* In₄TeSeS₂ (Cm, No. 8), two-dimensional crystal, 2-layer-thick film: r2SCAN+rVV10 (remark: doubtful) ionization potential 6.12 eV
* Sn₂Ge₂P₂IBr, two-dimensional crystal: LDA (remark: doubtful) ionization potential 5.68 eV
* ilmenite CdSnO3 (R-3), (11-20) surface, 5.5 Å film: r2SCAN ionization potential 6.87 eV
* ZrO2 (P42/nmc), (100) surface, 5.4 Å film: LDA ionization potential 5.04 eV
* PbGeS₃ (P2₁/c, No. 14), two-dimensional crystal, 2-layer-thick film: rev-vdW-DF2 ionization potential 6.09 eV
* W₃S₄Se₂ (Cm, No. 8), two-dimensional crystal, 1-layer slab: RPBE (remark: doubtful) ionization potential 5.77 eV
* WMoTe4 (Pmmn), sheet, 2 layers: LDA ionization potential 5.01 eV
* HfZr₂Se₆ (R3̄, No. 148), two-dimensional crystal, 4-layer-thick film: HSE06@PBE ionization potential 6.01 eV
* Ag₂GaAlO₄ (P3̄m1, No. 164), (112̄0) face, film thickness 4.5 Å: PBE ionization potential 5.41 eV
* Mg4SiGe (P4/mmm), (101) surface, 3.6 Å film: HSE03 ionization potential 3.61 eV
* BiSbSTe₂, two-dimensional crystal: r2SCAN (remark: doubtful) ionization potential 5.00 eV
* ordered Si₀.₅Ge₀.₅ (Pnma, No. 62), (100) face, 9.8 Å slab, dangling bonds saturated with H: HSE06 ionization potential 4.84 eV
* ScCu₂InO₄ (C2/m, No. 12), (010) face, film thickness 6.4 Å: HSE06 ionization potential 5.18 eV
* InSbSeTe2 (R3m), sheet, 2 layers: LDA (remark: doubtful) ionization potential 4.74 eV
* InGaAsSb (R3m, No. 160), (112̄0) face, film thickness 6.6 Å: RPBE ionization potential 4.69 eV
* LiH (Fm-3m), (001) surface, 22.1 Å film: RPBE ionization potential 4.10 eV